Q: What does r²SCAN+U give for ScTi2O5 (Cc)?
A: The rms displacement of Sc along the a axis at 298 K is 0.073 Å, the rms vibrational amplitude of Sc in the b direction at 298 K is 0.059 Å, the √⟨u_c²⟩ of Sc at 298 K is 0.068 Å, the rms displacement of Ti along the a axis at 298 K is 0.058 Å, the rms vibrational amplitude of Ti in the b direction at 298 K is 0.065 Å and the √⟨u_c²⟩ of Ti at 298 K is 0.065 Å.

Q: What does r²SCAN+U give for Ba2V3O9 (P21)?
A: The rms displacement of Ba along the a axis at 298 K is 0.098 Å, the rms vibrational amplitude of Ba in the b direction at 298 K is 0.116 Å, the √⟨u_c²⟩ of Ba at 298 K is 0.095 Å, the rms displacement of V along the a axis at 298 K is 0.090 Å, the rms vibrational amplitude of V in the b direction at 298 K is 0.078 Å and the √⟨u_c²⟩ of V at 298 K is 0.081 Å.

Task: estimate the r2SCAN result for β-B2O3 (Cmc21).
Answer: rms displacement of B along the a axis at 298 K 0.055 Å, rms vibrational amplitude of B in the b direction at 298 K 0.057 Å, √⟨u_c²⟩ of B at 298 K 0.054 Å, rms displacement of O along the a axis at 298 K 0.058 Å, rms vibrational amplitude of O in the b direction at 298 K 0.059 Å and √⟨u_c²⟩ of O at 298 K 0.058 Å

Task: estimate the r2SCAN result for Cu2MgSiSe2S2 (Fmm2).
Answer: rms displacement of S along the a axis at 298 K 0.093 Å, rms vibrational amplitude of S in the b direction at 298 K 0.098 Å and √⟨u_c²⟩ of S at 298 K 0.097 Å

Task: estimate the r2SCAN result for RbSnIO6 (P6322).
Answer: √⟨u_c²⟩ of Rb at 298 K 0.111 Å, rms thermal displacement of Rb atoms normal to the c axis at 298 K 0.143 Å, √⟨u_c²⟩ of Sn at 298 K 0.112 Å, rms thermal displacement of Sn atoms normal to the c axis at 298 K 0.072 Å, √⟨u_c²⟩ of I at 298 K 0.100 Å and rms thermal displacement of I atoms normal to the c axis at 298 K 0.070 Å

Q: What does r2SCAN give for Ag2ZnSiO4 (Pc)?
A: The rms displacement of Ag along the a axis at 298 K is 0.145 Å, the rms vibrational amplitude of Ag in the b direction at 298 K is 0.163 Å, the √⟨u_c²⟩ of Ag at 298 K is 0.141 Å, the rms displacement of Zn along the a axis at 298 K is 0.107 Å, the rms vibrational amplitude of Zn in the b direction at 298 K is 0.107 Å and the √⟨u_c²⟩ of Zn at 298 K is 0.110 Å.

Task: estimate the r²SCAN+rVV10 result for In2TeS2 (I41md).
Answer: √⟨u_c²⟩ of In at 298 K 0.135 Å, rms thermal displacement of In atoms normal to the c axis at 298 K 0.143 Å, √⟨u_c²⟩ of Te at 298 K 0.141 Å, rms thermal displacement of Te atoms normal to the c axis at 298 K 0.187 Å, √⟨u_c²⟩ of S at 298 K 0.130 Å and rms thermal displacement of S atoms normal to the c axis at 298 K 0.137 Å

Q: What does r2SCAN give for MgZnS2 (Cm)?
A: The rms displacement of S along the a axis at 298 K is 0.099 Å, the rms vibrational amplitude of S in the b direction at 298 K is 0.100 Å and the √⟨u_c²⟩ of S at 298 K is 0.099 Å.

Q: What does r²SCAN+U+rVV10 give for molybdenum oxytrifluoride (MoOF3) (Cm)?
A: The rms displacement of Mo along the a axis at 298 K is 0.061 Å, the rms vibrational amplitude of Mo in the b direction at 298 K is 0.089 Å, the √⟨u_c²⟩ of Mo at 298 K is 0.062 Å, the rms displacement of O along the a axis at 298 K is 0.086 Å, the rms vibrational amplitude of O in the b direction at 298 K is 0.113 Å and the √⟨u_c²⟩ of O at 298 K is 0.081 Å.

Q: What does r²SCAN+U give for Mg2ScMoO6 (P1)?
A: The rms displacement of Mo along the a axis at 298 K is 0.057 Å, the rms vibrational amplitude of Mo in the b direction at 298 K is 0.055 Å, the √⟨u_c²⟩ of Mo at 298 K is 0.056 Å, the rms displacement of O along the a axis at 298 K is 0.072 Å, the rms vibrational amplitude of O in the b direction at 298 K is 0.073 Å and the √⟨u_c²⟩ of O at 298 K is 0.076 Å.

Task: estimate the r2SCAN result for AgBiIn4S8 (R3m).
Answer: √⟨u_c²⟩ of Ag at 298 K 0.140 Å, rms thermal displacement of Ag atoms normal to the c axis at 298 K 0.144 Å, √⟨u_c²⟩ of Bi at 298 K 0.095 Å, rms thermal displacement of Bi atoms normal to the c axis at 298 K 0.123 Å, √⟨u_c²⟩ of In at 298 K 0.124 Å and rms thermal displacement of In atoms normal to the c axis at 298 K 0.110 Å

Q: What does r²SCAN+rVV10 give for YBiTe3 (R3m)?
A: The √⟨u_c²⟩ of Y at 298 K is 0.108 Å, the rms thermal displacement of Y atoms normal to the c axis at 298 K is 0.094 Å, the √⟨u_c²⟩ of Bi at 298 K is 0.128 Å, the rms thermal displacement of Bi atoms normal to the c axis at 298 K is 0.109 Å, the √⟨u_c²⟩ of Te at 298 K is 0.108 Å and the rms thermal displacement of Te atoms normal to the c axis at 298 K is 0.102 Å.

Task: estimate the r2SCAN result for Sr2MnZrS5 (Cmc21).
Answer: rms displacement of Sr along the a axis at 298 K 0.090 Å, rms vibrational amplitude of Sr in the b direction at 298 K 0.113 Å, √⟨u_c²⟩ of Sr at 298 K 0.132 Å, rms displacement of Mn along the a axis at 298 K 0.105 Å, rms vibrational amplitude of Mn in the b direction at 298 K 0.131 Å and √⟨u_c²⟩ of Mn at 298 K 0.110 Å

Task: estimate the r2SCAN result for Na4OsH6 (R-3c).
Answer: √⟨u_c²⟩ of Na at 298 K 0.159 Å, rms thermal displacement of Na atoms normal to the c axis at 298 K 0.151 Å, √⟨u_c²⟩ of Os at 298 K 0.100 Å, rms thermal displacement of Os atoms normal to the c axis at 298 K 0.096 Å, √⟨u_c²⟩ of H at 298 K 0.177 Å and rms thermal displacement of H atoms normal to the c axis at 298 K 0.177 Å

Task: estimate the r²SCAN+U result for MnP2O7 (P-1).
Answer: rms displacement of O along the a axis at 298 K 0.089 Å, rms vibrational amplitude of O in the b direction at 298 K 0.089 Å and √⟨u_c²⟩ of O at 298 K 0.084 Å

Q: What does r2SCAN give for strontium thiogallate (SrGa2S4) (I422)?
A: The √⟨u_c²⟩ of Sr at 298 K is 0.136 Å, the rms thermal displacement of Sr atoms normal to the c axis at 298 K is 0.107 Å, the √⟨u_c²⟩ of Ga at 298 K is 0.080 Å, the rms thermal displacement of Ga atoms normal to the c axis at 298 K is 0.108 Å, the √⟨u_c²⟩ of S at 298 K is 0.096 Å and the rms thermal displacement of S atoms normal to the c axis at 298 K is 0.107 Å.

Q: What does r²SCAN+U give for BaMoSbO6 (P312)?
A: The √⟨u_c²⟩ of Ba at 298 K is 0.085 Å, the rms thermal displacement of Ba atoms normal to the c axis at 298 K is 0.114 Å, the √⟨u_c²⟩ of Mo at 298 K is 0.091 Å, the rms thermal displacement of Mo atoms normal to the c axis at 298 K is 0.068 Å, the √⟨u_c²⟩ of Sb at 298 K is 0.090 Å and the rms thermal displacement of Sb atoms normal to the c axis at 298 K is 0.068 Å.

Task: estimate the r2SCAN result for Sc2VO4(AsO4) (I-4m2).
Answer: √⟨u_c²⟩ of O at 298 K 0.083 Å and rms thermal displacement of O atoms normal to the c axis at 298 K 0.093 Å

Q: What does r²SCAN+rVV10 give for CdIn4As4Se (R3m)?
A: The √⟨u_c²⟩ of Cd at 298 K is 0.130 Å, the rms thermal displacement of Cd atoms normal to the c axis at 298 K is 0.148 Å, the √⟨u_c²⟩ of In at 298 K is 0.121 Å, the rms thermal displacement of In atoms normal to the c axis at 298 K is 0.118 Å, the √⟨u_c²⟩ of As at 298 K is 0.113 Å and the rms thermal displacement of As atoms normal to the c axis at 298 K is 0.112 Å.

Task: estimate the r2SCAN result for silver hexafluorosilicate (Ag2SiF6) (C2/m).
Answer: rms displacement of Ag along the a axis at 298 K 0.171 Å, rms vibrational amplitude of Ag in the b direction at 298 K 0.175 Å, √⟨u_c²⟩ of Ag at 298 K 0.143 Å, rms displacement of Si along the a axis at 298 K 0.140 Å, rms vibrational amplitude of Si in the b direction at 298 K 0.136 Å and √⟨u_c²⟩ of Si at 298 K 0.130 Å

Task: estimate the r2SCAN result for Ag2MgGeO4 (I-4).
Answer: √⟨u_c²⟩ of O at 298 K 0.131 Å and rms thermal displacement of O atoms normal to the c axis at 298 K 0.118 Å

Task: estimate the r²SCAN+rVV10 result for AgCuSb2Se4 (C2).
Answer: rms displacement of Sb along the a axis at 298 K 0.126 Å, rms vibrational amplitude of Sb in the b direction at 298 K 0.129 Å, √⟨u_c²⟩ of Sb at 298 K 0.121 Å, rms displacement of Se along the a axis at 298 K 0.111 Å, rms vibrational amplitude of Se in the b direction at 298 K 0.136 Å and √⟨u_c²⟩ of Se at 298 K 0.120 Å

Q: What does r2SCAN give for AgGaGeO4 (I-4)?
A: The √⟨u_c²⟩ of Ag at 298 K is 0.169 Å, the rms thermal displacement of Ag atoms normal to the c axis at 298 K is 0.120 Å, the √⟨u_c²⟩ of Ga at 298 K is 0.097 Å, the rms thermal displacement of Ga atoms normal to the c axis at 298 K is 0.086 Å, the √⟨u_c²⟩ of Ge at 298 K is 0.091 Å and the rms thermal displacement of Ge atoms normal to the c axis at 298 K is 0.088 Å.

Q: What does r2SCAN give for SrWN3 (P1)?
A: The rms displacement of Sr along the a axis at 298 K is 0.078 Å, the rms vibrational amplitude of Sr in the b direction at 298 K is 0.089 Å, the √⟨u_c²⟩ of Sr at 298 K is 0.085 Å, the rms displacement of W along the a axis at 298 K is 0.053 Å, the rms vibrational amplitude of W in the b direction at 298 K is 0.062 Å and the √⟨u_c²⟩ of W at 298 K is 0.063 Å.